Calculated properties

| crystal | symmetry | functional | average nearest-neighbor distance around Ca (CN = 4) [angstrom] |
|---|---|---|---|
| CaC2N2S2 | C2/c | DFT (r2SCAN) | 2.531 |